DFT results

Crystal, Symmetry, Theory, Result
La8MnGa3, "P63mc, no. 186", DFT-PBE, largest spin moment on one atom 0.000 μB
AgCuCl2, P3m1, HSEsol, theoretical smallest direct gap 1.944 eV